Simulation summary

Compound & Method & Remark & out-of-plane static permittivity of the film's bulk crystal & Bulk high-frequency dielectric constant of the film material along the film normal \\
\hline
Zr₃GeO₈ (101) (I4̄2m)/TiAl (101) (P4/mmm) stack & r2SCAN+rVV10 & this method missed its lab check & 24.4 & 4.86 \\
PbZrO₃ (001) (Pbam) (distorted by relaxation)/WN (101̄2) (P6̄m2) stack & r2SCAN+rVV10 & this method missed its lab check & 89.1 & 5.72 \\
SrF₂ (110) (Fm3̄m)/Ag (110) (Fm3̄m) stack & r2SCAN+rVV10 & this method missed its lab check & 6.49 & 2.18 \\
MgAl₂O₄ (100) (Fd3̄m)/WN (101̄2) (P6̄m2) stack & r2SCAN+rVV10 & this method missed its lab check & 7.88 & 2.94 \\
SrF₂ (111) (Fm3̄m)/NiAl (111) (Pm3̄m) stack & r2SCAN+rVV10 & this method missed its lab check & 6.49 & 2.18 \\
SrHfO₃ (001) (Pnma)/FeCo (110) (Pm3̄m) stack & r2SCAN+rVV10 & this method missed its lab check & 25.9 & 4.13 \\
SiO₂ (001) (I4̄2d) (distorted by relaxation)/NbN (100) (Fm3̄m) stack & r2SCAN+rVV10 & this method missed its lab check & 4.02 & 2.21 \\
CaF₂ (110) (Fm3̄m)/ZrN (100) (Fm3̄m) stack & r2SCAN+rVV10 & this method missed its lab check & 7.05 & 2.20 \\
LaScO₃ (100) (Pnma)/NiAl (110) (Pm3̄m) stack & r2SCAN+rVV10 & this method missed its lab check & 28.2 & 4.65 \\
Fd-3m C(100) on P63/mmc Ru(10-11) & r2SCAN+rVV10 & this method missed its lab check & 5.79 & 5.79 \\
LaYO₃ (100) (Pnma)/VN (100) (Fm3̄m) stack & r2SCAN+rVV10 & this method missed its lab check & 27.6 & 4.32 \\
ZrO₂ (111̄) (P2₁/c)/Nb (100) (Im3̄m) stack & r2SCAN+rVV10 & this method missed its lab check & 19.4 & 4.82 \\
P42/mnm MgF2(101) on Im-3m Fe(110) & r2SCAN+rVV10 & this method missed its lab check & 4.72 & 1.98 \\
HfZrO₄ (001) (P1̄)/Mo (100) (Im3̄m) stack & r2SCAN+rVV10 & this method missed its lab check & 15.5 & 4.53 \\
ZrO₂ (111) (Fm3̄m) (distorted by relaxation)/Ru (0001) (P6₃/mmc) stack & r2SCAN+rVV10 & this method missed its lab check & 37.8 & 5.33 \\
SiO₂ (101̄0) (P3₂21)/MoO₂ (100) (P4₂/mnm) stack & r2SCAN+rVV10 & this method missed its lab check & 4.51 & 2.43 \\
Al₂O₃ (100) (C2/m)/RuO₂ (101) (P4₂/mnm) stack & r2SCAN+rVV10 & this method missed its lab check & 8.03 & 3.01 \\
Lu₂O₃ (110) (Ia3̄)/Fe (110) (Im3̄m) stack & r2SCAN+rVV10 & this method missed its lab check & 11.8 & 3.94 \\
HfO₂ (001) (P4₂/nmc) (distorted by relaxation)/NbN (100) (Fm3̄m) stack & r2SCAN+rVV10 & this method missed its lab check & 16.9 & 4.48 \\
SiO₂ (100) (I4̄2d)/Al (100) (Fm3̄m) stack & r2SCAN+rVV10 & this method missed its lab check & 3.75 & 2.20 \\
Pca21 HfO2(100) on Im-3m W(100) & r2SCAN+rVV10 & this method missed its lab check & 18.5 & 4.67 \\
LaOBr (001) (P4/nmm)/Co (101̄0) (P6₃/mmc) stack & r2SCAN+rVV10 & this method missed its lab check & 11.1 & 4.27 \\
LaAlO₃ (110) (Pm3̄m)/TiN (100) (Fm3̄m) stack & r2SCAN+rVV10 & this method missed its lab check & 29.5 & 4.48 \\
LaAlO₃ (011̄2) (R3̄c) (distorted by relaxation)/single-layer WS₂ stack & r2SCAN+rVV10 & this method missed its lab check & 25.7 & 4.44 \\